Computed values

Compound	Space group	Method	Density of states at the Fermi level [per eV per atom]
SrCuZrS₃	Cmcm, orthorhombic	r2SCAN	0.34